Simulation summary

With harmonic transition-state theory on RPBE//rev-vdW-DF2, we obtain for the elementary step MoO₃* + * → MoO₂* + O* on Mo(321) a log10 of the rate constant of the forward reaction in s⁻¹ at 200 °C of 7.9, a log10 of the rate constant of the forward reaction in s⁻¹ at 300 °C of 8.8, a log10 of the rate constant of the forward reaction in s⁻¹ at 400 °C of 9.4, a log10 of the reverse rate coefficient in s⁻¹ per surface site at 300 °C, for unit coverages of the reacting species of 2.9 and a log10 of the reactive sticking probability at 300 °C of 0.0.
With harmonic transition-state theory on rev-vdW-DF2, we obtain for the reaction OH* → H* + O* on Ru(0001) precovered with 5.9 I per nm² (1.02 nm² cell) (remark: this method missed its lab check on clean surfaces' barriers) a log10 of the rate constant of the forward reaction in s⁻¹ at 200 °C of 0.6, a log10 of the rate constant of the forward reaction in s⁻¹ at 300 °C of 2.6, a log10 of the rate constant of the forward reaction in s⁻¹ at 400 °C of 4.0 and a log10 of the reverse rate coefficient in s⁻¹ per surface site at 300 °C, for unit coverages of the reacting species of 1.2.